According to PBEsol on HSE06 geometries, C_O-Vac_O in m-ZrO2 (charge -1, spin 1/2, on the O site with 4 Zr at a mean 2.21 Å and the O site with 3 Zr at a mean 2.09 Å, about C1 symmetry, nucleus: Zr with 7 O at 2.06 to 2.28 Å, 3.39 Å from the atom with the most spin) (remark: not checked against measurements) has a quadrupole coupling eQVzz/h of ⁹¹Zr of -24.4 MHz.
At the hybrid DFT (HSE06) level, H_i in ordered Hf0.5Zr0.5O2 [Pc] (polar orthorhombic phase, Hf and Zr in alternate (001) planes, charge 0, spin 1/2, about C1 symmetry, nucleus: Zr with 7 O at 2.10 to 2.29 Å and 1 H at 2.56 Å, with the most spin) (remark: not checked against measurements; this charge is never the stable one) shows a quadrupole coupling eQVzz/h of ⁹¹Zr of 29.4 MHz and a field-gradient asymmetry η of 0.18.